DFT results

Calculations on ZnBeSe₂ (Pna2₁) with r²SCAN yield a maximum Pockels coefficient r_max of 1.22 pm/V, a max. electro-optic FOM (n³r) of 18.1 pm/V and a max. EO figure of merit n³r/ε_r (ε_r parallel to the field) of 2.04 pm/V.
With r²SCAN, we obtain for Rb2ThF6 (P-62m) a maximum Pockels coefficient r_max of 1.12 pm/V, a max. electro-optic FOM (n³r) of 3.79 pm/V and a max. EO figure of merit n³r/ε_r (ε_r parallel to the field) of 0.64 pm/V.